[RPBE on r²SCAN geometries] substitutional palladium on an iridium site in a-Ir45Ta55, mean of the per-site values (remark: not checked against measurements; a learned potential made the glass; only 2 sites gave a value; sites were chosen for an easy hop of the host's atom): binding energy to a neighboring Ir vacancy (positive = attractive) = -0.01 eV, barrier to jump into a neighbouring Ir vacancy = 0.76 eV
[RPBE on r²SCAN geometries] Sb on Ir's site in amorphous Ir45Ta55, mean over sites (remark: not checked against measurements; a learned potential made the glass; only 2 sites gave a value; sites were chosen for an easy hop of the host's atom): binding energy to a neighboring Ir vacancy (positive = attractive) = 0.30 eV, barrier to jump into a neighbouring Ir vacancy = 0.33 eV